DFT results

Q: What does r²SCAN give for Y2MgAu3Zn4 [P-4m2]?
A: The minimum gold–zinc bond distance d_min is 2.54 Å, the minimum magnesium–zinc bond distance d_min is 2.66 Å and the minimum yttrium–gold bond distance d_min is 3.08 Å.